Task: estimate the transition-state theory on rev-vdW-DF2//r2SCAN+rVV10 result for MoCl5 adsorbed on a full inhibitor layer of acetic acid (bound by AcOH + NH2* → C2H3O2* + NH3; 4.3 per nm²) on NH2/NH-terminated amorphous Si3N4 (4.3 NH2/nm², 4.3 NH/nm²) (1.16 nm² surface unit cell, gas-phase pressure of 10 Pa) (remark: not checked against measurements; one patch of a glass that a learned potential made; the slab has a lower form; with estimated vibrations).
Answer: base-10 logarithm of the equilibrium fractional coverage of the intact adsorbate at 400 °C, without reactions -9.9

Task: estimate the transition-state theory on optB88-vdW//r2SCAN+rVV10 result for MoO2Cl2 adsorbed on a full inhibitor layer of 3-hexyne (bound by hexyne → C6H9* + ½ H2; 2.7 per nm²), less one molecule per cell, on clean Cu(111) (1.48 nm² surface unit cell, gas-phase pressure of 10 Pa) (remark: not checked against measurements; with estimated vibrations).
Answer: base-10 logarithm of the equilibrium fractional coverage of the intact adsorbate at 400 °C, without reactions -3.8

Q: What does B3LYP-D4/C-PCM give for the third transition state in the aqueous cleavage of the Ga-P bond of Ga(OH)2(H2O)-PH2 (a cluster model of GaP) by HCl (3 further explicit waters, etchant at 1 mol/L, its parts already together, a path on which the metal first binds the new group; at this point: Ga-P breaks)?
A: The internuclear distance of the scissile Ga–P bond to the leaving group is 3.084 Å and the absolute value of the imaginary frequency is 61 cm⁻¹.

Q: What does ωB97M-V/SMD//B3LYP-D4 give for the aqueous oxidation of the Si-Si bond of Si(OH)-Si at a corner of a ten-atom cage cut from silicon and capped with H, as on a (111) face (a cluster model of silicon) by peracetic acid (stepwise oxidation mechanism, 3 additional explicit waters, etchant concentration 1 mol/L) (remark: this method missed its lab check; the change with temperature is unreliable)?
A: The Gibbs free energy of activation ΔG‡ at 80 °C for the greatest climb from the reactants or any previously reached minimum is 100.4 kJ mol⁻¹ and the decadic logarithm of the Eyring–Polanyi rate per bond in s⁻¹ at 80 °C with etchant at 1 mol dm⁻³ is -2.0.

Q: What does ωB97M-V/SMD//B3LYP-D4 with no outer waters give for [Au(NH3)2(OH)(H2O)]2+ (solvent: water) (square-planar coordination, spin singlet)?
A: The ε_HOMO is -11.365 eV, the E(LUMO) (may correspond to a diffuse state) is -1.326 eV, the ΔG_solv (implicit solvent) is -967.6 kJ mol⁻¹ and the dipole moment about the center of mass is 7.69 D.

Q: What does r2SCAN-D4//ωB97X-D3(BJ) give for the gas-phase dissociative electron attachment e⁻ + Rh(MeCp)(C2H4)2 → Rh(MeCp)(C2H4)⁻ + C2H4 (remark: not checked against measurements)?
A: The thermodynamic threshold (T = 0 K) is 0.82 eV.

Task: estimate the r2SCAN result for ZnO (P63mc) with Nb on 6.25% of the Zn sites (2.6×10²¹ cm⁻³) (periodic array of neutral dopants, at the undoped r2SCAN lattice, no spin-orbit coupling) (remark: not checked against measurements).
Answer: mean energy of the second-lowest majority-spin Nb d level in the conduction band (above the valence band edge) 4.64 eV, bottom of the second-lowest majority-spin Nb d level in the conduction band (above the valence band edge) 4.17 eV, top of the second-lowest majority-spin Nb d level in the conduction band (above the valence band edge) 5.78 eV, filling of the second-lowest majority-spin Nb d level in the conduction band 0.0 % and share on Nb of the second-lowest majority-spin Nb d level in the conduction band 51 %

Task: estimate the HSE06 result for a water molecule taken up intact or as two OH groups by an amorphous oxide of indium, gallium and zinc in the atomic ratio 1:3:2 (at a site beside a void where it rests at charge 0 as two hydroxyls, with O bonded to Ga at 1.89 Å, Zn at 2.00 Å, Zn at 2.28 Å, and O bonded to Ga at 1.94 Å, Zn at 1.99 Å, Fermi level at the conduction band minimum, against water vapour) (remark: a learned potential made the glass; not checked against measurements, and a related check on crystals missed; without dispersion; one site in one model).
Answer: defect formation energy, q = 0 -1.08 eV

Q: What does r2SCAN + T-matrix and Boltzmann transport give for H on C's site in 3C-SiC (F-43m) (charge +1, H relaxed off the site, like an interstitial beside a vacancy, no free-carrier scattering, 1e20 defects/cm³) (remark: this method missed its lab check on dopants that give free carriers; may not be converged in the phonon mesh)?
A: The LTC at 300 K with the defect modelled solely by its mass difference ΔM is 480 W/(m K).

Task: estimate the B2GP-PLYP-D3(BJ)//ωB97X-D3(BJ) result for the gas-phase dissociative ionization e⁻ + Ta(NH2)2 → Ta(NH2)⁺ + NH2 + 2 e⁻ (remark: not checked against measurements; a ground state's spin is unsure).
Answer: thermodynamic threshold (T = 0 K) 11.34 eV

Task: estimate the r2SCAN with HSE06 band edges result for an Ir_{Hf} center in baddeleyite-type HfO2 (dopant-favourable growth limit, (Δμ_Ir, Δμ_Hf) = (-0.66, -9.21) eV with respect to the elements) (remark: not checked against measurements).
Answer: energy of formation for net charge -3 with the electron chemical potential at the VBM 13.07 eV and formation energy for EF in the middle of the band gap 1.74 eV

Q: What does r2SCAN+rVV10 give for zinc- and hafnium-codoped wurtzite AlN, with 16.7% and 16.7% of cation sites occupied, respectively ((0001) thin film under 0% biaxial strain, one quasirandom Al32Zn8Hf8N48 supercell, monodomain state) (remark: this method missed its lab check)?
A: The effective d33 of a film clamped by its substrate, along the film normal is 7.95 pm/V.

Task: estimate the r2SCAN + SOC result for NbBe12 (I4/mmm) (r2SCAN structure).
Answer: average Fermi velocity 7.20 ×10⁵ m/s

Task: estimate the r2SCAN result for an O atom (bonded to 1 In, 1 Ga and 1 Zn; 3.00 Å from the defect) at an O vacancy (charge +2; the missing O was bonded to 2 In and 1 Ga; nearest metals In at 2.5 Å, In at 2.6 Å, Ga at 2.6 Å, Ga at 3.2 Å and Zn at 3.2 Å) in InGaZnO4 (amorphous, quench rate = 3 K/ps) (remark: not checked against measurements; a learned potential made the glass; without the cell's charged background, about 0.2 eV higher per unit of positive charge; with the core hole its sign may differ).
Answer: initial-state O 1s core-level shift (CLS) from the mean O binding energy in the defect-free film 0.08 eV and O 1s binding energy shift without final-state effects, relative to the same atom in the absence of the defect 0.39 eV

Task: estimate the scalar-relativistic MP2 result for the isolated neutral Ar–Se diatomic system (lowest electronic state found, relative to the separated-atom limit) (remark: not checked against measurements).
Answer: V(r = 0.4 Å) 2214.8 eV, V(r = 0.45 Å) 1631.7 eV, V(r = 0.5 Å) 1186.8 eV, V(r = 0.6 Å) 656.5 eV, V(r = 0.7 Å) 398.8 eV and V(r = 0.8 Å) 258.9 eV

Task: estimate the r2SCAN+rVV10//rev-vdW-DF2 result for the NO adlayer on the Si-terminated (10-11) surface of hexagonal MoSi2 (in-plane cell area 1.07 nm²) (remark: not checked against measurements; the surface itself rearranges; may be too high, as it was run without spin).
Answer: integral adsorption energy per adsorbate at 8.4 nm⁻² (negative if bound) -1.95 eV

Task: estimate the transition-state theory on r2SCAN+rVV10 with PBEsol's prefactor result for a single Rh adatom at an Sn-substituted A-type step of Rh(111), with every second edge atom replaced by Sn (remark: this method missed its lab check on barriers; the slab's magnetism may be an artefact; the added element's arrangement is assumed; the prefactor is assumed, and may be tenfold off).
Answer: Γex per path for step descent at 25 °C 8.8e+09 s⁻¹, Γex per path for step descent at 100 °C 2.6e+10 s⁻¹ and Γex per path for step descent at 250 °C 8.7e+10 s⁻¹

Q: What does r2SCAN-D4/SMD//B3LYP-D4 give for Si-O scission by HF(aq) in Si(OH)3-OHf(OH)3 (Hf silicate cluster) (associative pathway, 3 additional explicit waters, etchant concentration 1 mol/L) (remark: this method missed its lab check; the change with temperature is unreliable; the metal has fewer neighbors than in many solids, so may react far more easily than its film; the metal may hold too few waters; forms with a further bridge, which can be much lower, were left out)?
A: The decadic logarithm of the Eyring–Polanyi rate per bond in s⁻¹ at 80 °C with etchant at 1 mol dm⁻³ is 4.6.

Task: estimate the scalar-relativistic r2SCAN result for the isolated neutral Cr–Zn diatomic system (lowest-energy spin-unrestricted solution found).
Answer: number of spin-up minus spin-down electrons with the atoms 0.7 Å apart 2, number of spin-up minus spin-down electrons with the atoms 0.8 Å apart 2, number of spin-up minus spin-down electrons with the atoms 0.9 Å apart 2, number of spin-up minus spin-down electrons with the atoms 1 Å apart 2, number of spin-up minus spin-down electrons with the atoms 1.1 Å apart 2 and number of spin-up minus spin-down electrons with the atoms 1.4 Å apart 6

Task: estimate the PBEsol result for a 4-atom Cu cluster on monolayer 1T-SnS2 (lowest form found, unreacted with the surface) (remark: the same calculation in r2SCAN+rVV10 missed its lab check; a much lower form may have been missed; rests on an intact structure that is metastable against reacting with the surface).
Answer: detachment energy of one atom to an isolated adatom -0.05 eV

Task: estimate the r2SCAN result for an O atom (bonded to 1 In and 3 Zn; to 1 In and 4 Zn without the defect; 2.94 Å from the defect) at interstitial H (charge +1; as a hydroxyl; nearest metals Zn at 2.5 Å, In at 2.6 Å, Zn at 2.6 Å, Zn at 2.6 Å and Zn at 2.6 Å) in non-crystalline In-Zn oxide of metal composition In:Zn = 1:3 (remark: such values missed their lab check; a learned potential made the glass).
Answer: oxygen-17 quadrupolar coupling C_Q 3.78 MHz and quadrupolar asymmetry parameter ηQ 0.40

Task: estimate the RPBE result for the Al adatom on Al-terminated P6/mmm Zr4Al3(0001) (ideal cut, lowest-energy termination) (remark: not checked against measurements; may include the magnetism of the slab's underside; uses lower magnetic states in which it wasn't relaxed).
Answer: E_f^eff at 300 °C (relative to stoichiometric bulk) 1.37 eV

Q: What does r2SCAN-D4//ωB97X-D3(BJ) give for gaseous Si(nPr) (name: propylsilicon) (remark: this method's mean absolute error is over its lab check's limit)?
A: The adiabatic electron affinity is 1.06 eV.

Task: estimate the r2SCAN ΔSCF on r2SCAN+rVV10 geometries result for a C atom (bonded to 2 H and 2 C; the higher in binding energy of 2 such) of intact adsorbed BuSH on dehydrated amorphous SiO2 surface exposing strained silicon atoms and bearing 1.4 free OH groups per square nanometer (θ = 0.69 nm⁻²) (remark: its lab check passed, but had no case like this; one small patch, and a learned potential made the glass; the surface is metastable, as it has a lower form).
Answer: C 1s XPS binding energy referred to the vacuum level of the surface before adsorption and calibrated to a single measured peak 291.21 eV

Task: estimate the HSE06 (partly with r2SCAN force constants) + T-matrix and Boltzmann transport result for P on O's site in wurtzite BeO (P63mc) (charge -1, no free-carrier scattering, 1e20 defects/cm³, averaged over directions) (remark: the same calculation in r2SCAN missed its lab check on dopants that give free carriers; the defect's scattering is probably a little low; the change in the bonds probably reaches beyond the atoms calculated).
Answer: LTC at 300 K with the defect modelled solely by changes in interatomic force constants 206 W/(m K)

Task: estimate the RPBE//r2SCAN+rVV10 result for the etch step H2O2(g) → H2O (near the surface, with no covalent bond to it) + O (on the site's own Si and its neighbour Si), with the surface's Si-Si parted (the first reaction of H2O2 near the Si-O back bond of (*O)(*Si)(*SiH)SiH; O inserted in one of its back bonds) on H-Si(100) surface (2×1, 1 H on each dimer atom) (simulation cell of 1.18 nm²) (remark: not checked against measurements).
Answer: reactant adsorption energy (negative if bound) 0.08 eV and reaction energy ΔEr (product relative to isolated reactants) -4.90 eV

Task: estimate the B2GP-PLYP-D3(BJ)//ωB97X-D3(BJ) result for the gas-phase ion-pair formation e⁻ + Mo(dmae)2 → Mo(dmae)⁺ + dmae⁻ + e⁻ (dmae: 2-dimethylaminoethoxo) (remark: not checked against measurements; a ground state's spin is unsure).
Answer: thermodynamic threshold (T = 0 K) 8.80 eV

Q: What does rev-vdW-DF2 give for a (111) slab of PtSi (#62) (outer planes as cut: Pt/Si/Si/Pt at depths of 0.0/0.1/0.2/0.3 Å, axes: 5.7 × 3.6 × 6.0 Å) (remark: not checked against measurements)?
A: The WF is 4.9 eV.
Measurements on PtSi (Pnma) find a work function of 4.97 eV.

Q: What does transition-state theory on optB88-vdW//r2SCAN+rVV10 give for the reaction Mo(C6H6)2 → C12H11Mo* + H* (by C-H scission, on the surface's metal atoms) at a full inhibitor layer of aniline (bound by aniline → C6H6N* + ½ H2; 4.5 per nm²) on bare TiN(100) slab (1.78 nm² surface unit cell, gas-phase pressure of 10 Pa) (remark: not checked against measurements; a spectator ligand has slipped on or left its metal; other bonds change too; with estimated vibrations)?
A: The log10 of the rate constant of the reverse reaction in s⁻¹ at 250 °C is 12.2.

Q: What does B2GP-PLYP-D3(BJ)//ωB97X-D3(BJ) give for dissociative ionization of gaseous Ir(CO)(NH3) to Ir(NH3)⁺ + CO + 2e⁻ by electron impact (remark: not checked against measurements)?
A: The thermodynamic threshold (T = 0 K) is 10.61 eV.

Q: What does HSE06 on r2SCAN+rVV10 geometries give for Pca2₁ Hf0.5Zr0.5O2 (-3% biaxial strain relative to the polar phase's (111) plane, lowest-energy orientation for this phase, one Hf16Zr16O64 SQS cell) (remark: not checked against measurements)?
A: The theoretical Eg is 5.7 eV.

Task: estimate the r2SCAN+rVV10//rev-vdW-DF2 result for splitting of CCHCHCC(CHC)CHO* into co-products CCHCCHO* and CCHCHC* on the (10-15) face of ruthenium (remark: not checked against measurements).
Answer: ΔrE for separately adsorbed species -0.79 eV